Task: estimate the G₀W₀@r²SCAN result for iridium trifluoride (IrF3) (R-3c) (atoms: as cut).
Answer: calculated band gap by G0W0 3.51 eV

Task: estimate the HSE06 hybrid DFT result for GdCuO3 (Pnma).
Answer: formation energy -1.98 eV/atom

Q: What does r²SCAN+U give for Ba6La2Fe4O15 (Cc)?
A: The volume is 16.2 Å³/atom.

Task: estimate the r2SCAN meta-GGA result for YCu4Ge2 (P4_2/mnm).
Answer: bulk modulus 120 GPa

Task: estimate the HSE06 hybrid DFT result for rhombohedral KNbO3 (R3m).
Answer: calculated least direct gap 4.62 eV and calculated band gap with spin-orbit coupling 3.64 eV

Q: What does r2SCAN meta-GGA give for Sr7Mn4O13 (P21/c)?
A: The density is 5.16 g/cm³, the energy above competing phases is 19 meV/atom and the cohesive energy is 5.32 eV/atom.

Q: What does r²SCAN+rVV10 give for Sr2TaO4 (I4/mmm)?
A: The largest atomic moment is 0.18 μB, the magnetisation is 0.00 T, the size of the spin polarisation at Fermi level is 0.00 % and the lead of parallel spins over the best other order is -11 meV per magnetic atom.

Task: estimate the G₀W₀@r²SCAN (with r²SCAN's spin-orbit coupling added) result for BaLaAuS3 (Cmcm).
Answer: calculated least direct gap by G0W0 with spin-orbit coupling 2.82 eV and calculated excess of the least direct gap over the band gap by G0W0 with spin-orbit coupling 0.04 eV